Calculated properties

We ran MS-B86bl on W3Nb in Cmcm, #63 (lattice parameters set to Ta3Nb values) and found that its computed Eg is 0.00 eV.